Computed values

With WC, we obtain for bismuth(III) selenide(100) surface [Pnma] (slab thickness = 5.8 Å) (remark: doubtful: it includes the strain energy of another functional's geometry) a surface energy of 0.14 J/m2.
With GGA-PBEsol, we obtain for ordered GaSe0.5S0.5(100) surface [Pmn21] (slab thickness = 9.3 Å) a surface energy of 0.59 J/m2.